- single iron adatom at an A-type step, with its square microfacet, on Pd(111): transition-state theory on r2SCAN+rVV10 with PBEsol's prefactor (remark: this method missed its lab check on barriers; the adatom is metastable, as it's lower once it enters or rearranges the surface; the slab's magnetism may be an artefact; the prefactor is assumed, and may be tenfold off) k$_{ex}$,down per path (T = 25 °C) 1.4e+11 s⁻¹
- single Pt adatom at a close-packed step on the Ag(100) surface: transition-state theory on RPBE with r2SCAN+rVV10's prefactor (remark: the same calculation in r2SCAN+rVV10 missed its lab check on barriers; the adatom is metastable, as it's lower once it enters or rearranges the surface; the prefactor is assumed, and may be tenfold off) k$_{ex}$,down per path (T = 25 °C) 1.4e+07 s⁻¹, k$_{ex}$,down per path (T = 100 °C) 1.5e+08 s⁻¹, k$_{ex}$,down per path (T = 250 °C) 2.5e+09 s⁻¹, k$_{ex}$,down per path (T = 400 °C) 1.1e+10 s⁻¹
- single copper adatom at an A-type step, with its square microfacet, on Au(111): transition-state theory on PBEsol with r2SCAN+rVV10's prefactor (remark: the same calculation in r2SCAN+rVV10 missed its lab check on barriers; the prefactor is assumed, and may be tenfold off) k$_{ex}$,down per path (T = 25 °C) 5.9e+08 s⁻¹, k$_{ex}$,down per path (T = 100 °C) 3.1e+09 s⁻¹, k$_{ex}$,down per path (T = 250 °C) 2.1e+10 s⁻¹, k$_{ex}$,down per path (T = 400 °C) 6e+10 s⁻¹
- a single Mn adatom at an A step (with a square microfacet) of Pt(111): transition-state theory on RPBE with PBEsol's prefactor (remark: the same calculation in r2SCAN+rVV10 missed its lab check on barriers; the prefactor is assumed, and may be tenfold off) k$_{ex}$,down per path (T = 25 °C) 1e+06 s⁻¹, k$_{ex}$,down per path (T = 100 °C) 1.9e+07 s⁻¹, k$_{ex}$,down per path (T = 250 °C) 5.6e+08 s⁻¹, k$_{ex}$,down per path (T = 400 °C) 3.7e+09 s⁻¹